gaseous IrCp(NCMe) (name: (acetonitrile)(cyclopentadienyl)iridium) was studied in B2GP-PLYP-D3(BJ)//ωB97X-D3(BJ) (remark: the singlet is spin-contaminated, so the true gap is probably about twice this), where its ΔE$_{elec}$(singlet − triplet) equals 0.20 eV.
Within HSE06, the point defect $\mathrm{Mn_{i}}$ in hexagonal BN (remark: a lower state may be missing; a further charge may be stable; this method missed its lab check) is found to have a maximum stable charge state of 2 e.